α-Al₂O₃(0001), hydroxylated, 15.3 bridging OH groups/nm², reaction O-H* + SiH2I2 → O-SiH2I* + HI (first ligand exchange), slab model with a 1.37 nm² lateral cell by r2SCAN+rVV10 => length of the newly formed Si-O bond in the product 1.60 Å
tricarbonyl(1,3-cyclohexadiene)ruthenium adsorbed on hydroxylated anatase TiO2(001), with 4.7 terminal OH per nm², coverage 0.78 per nm², intact by rev-vdW-DF2//r2SCAN+rVV10 (remark: not checked against measurements; the real surface's reconstruction is left out) => Ead (negative values indicate attraction to the surface) -0.64 eV
a-SiO₂ with a surface Si-CH₃ concentration of 4.1 × 10¹⁴ cm⁻², etch step (*O)2Si(CH3)2 + HF(g) + H2O(g) → (*O)SiF(CH3)2 + *OH + H2O(g) (HF breaking the Si-O back bond, with H2O as the proton's relay), Si center, neighbors before reaction O (1.64 Å), O (1.65 Å), C (1.84 Å) and C (1.85 Å), scission of the 1.65 Å bond, 1.45 nm² cell by r2SCAN+rVV10 (remark: not checked against measurements; a better way to the gas may need less; may include the release of crowding strain; one patch of a glass that a learned potential made; one site of one small amorphous model) => energy required to desorb the volatile reaction product 0.24 eV
subsurface interstitial N in stepped Mo(321), 1.8 N atoms/nm², lowest-energy site 2.15–4.3 Å below the surface by rev-vdW-DF2 => frozen-host frequency of the lowest-lying of the three vibrational modes of the nitrogen atom 383 cm⁻¹, vibrational wavenumber of N in the frozen host (intermediate mode of three) 393 cm⁻¹, highest of three vibrational eigenfrequencies with only the N atom free to move 804 cm⁻¹